{"compound": "Fm-3m LiCl(100) on P2/c InNbO4(110), fit 2", "method": "r2SCAN+rVV10", "work of separation [J/m^2]": 0.632, "minimum interfacial distance [Å]": 1.88, "interface dipole [eV]": 0.670}
{"compound": "cubic RuAl(111) on trigonal SnS2(0001)", "method": "r2SCAN+rVV10", "minimum interfacial distance [Å]": 2.13, "interface dipole [eV]": -0.455}
{"compound": "cubic Cu2O(110)/tetragonal CuAlTe2(110) heterojunction", "method": "r2SCAN+rVV10 with HSE06 band edges", "VBM of Cu2O relative to CuAlTe2 [eV]": -0.280, "CBM of Cu2O relative to CuAlTe2 [eV]": -0.438}
{"compound": "hexagonal ZnO(11-20) on tetragonal ZnGeP2(100)", "method": "r2SCAN+rVV10", "work of separation [J/m^2]": 1.49, "minimum interfacial distance [Å]": 1.79, "interface dipole [eV]": 0.654}
{"compound": "hexagonal CdSe(11-20)/tetragonal RbAlF4(001) heterojunction", "method": "r2SCAN+rVV10 with HSE06 band edges", "VBM of CdSe relative to RbAlF4 [eV]": 1.99, "CBM of CdSe relative to RbAlF4 [eV]": -6.21}
{"compound": "orthorhombic GeAsSe(001) on monoclinic LuNbO4(010)", "method": "r2SCAN+rVV10", "work of separation [J/m^2]": 0.411, "minimum interfacial distance [Å]": 3.01, "interface dipole [eV]": -0.330}
{"compound": "calcium-ferrite-type CaGa2O4", "space_group": "#62", "system": "(001) facet", "method": "r²SCAN", "ionization potential (IP) [eV]": 4.96}
{"compound": "Re3Y on amorphous Al2O3", "method": "r2SCAN with HSE06 band edges", "remark": "a learned potential made the glass; doubtful", "hole injection barrier [eV]": 4.92}
{"compound": "P6/mmm TiB2(0001) on F-43m AlAs(111)A", "method": "r2SCAN+rVV10", "minimum interfacial distance [Å]": 2.48, "interface dipole [eV]": 1.07}
{"compound": "cubic SiC2N4(110) on tetragonal Ga2AsP(100) [zincblende (110)]", "method": "r2SCAN+rVV10", "work of separation [J/m^2]": 0.586, "minimum interfacial distance [Å]": 2.03, "interface dipole [eV]": -0.102}
{"compound": "tetragonal Ta2Ni(110) on rhombohedral PdCoO2(0001)", "method": "r2SCAN+rVV10", "work of separation [J/m^2]": 6.22, "minimum interfacial distance [Å]": 2.59, "Φ(Ta2Ni) − Φ(PdCoO2) [eV]": -0.499}
{"compound": "1L-GaSe/1L-BiI3", "method": "HSE06 with r2SCAN's spin-orbit shift", "calculated bandgap of BiI3 [eV]": 2.16, "calculated bandgap of GaSe [eV]": 2.98}